First-principles data

When the gas-phase dissociation ZrCl3(NHtBu) → ZrCl3 + NHtBu is calculated with ωB97M-V//ωB97X-D3(BJ) (remark: not checked against measurements), the BDE at 0 K is 4.15 eV.

When Ru(OH)3(g) dissociating to Ru(OH)2(g) and OH(g) is calculated with ωB97M-V//ωB97X-D3(BJ) (remark: not checked against measurements), the BDE at 0 K is 3.04 eV.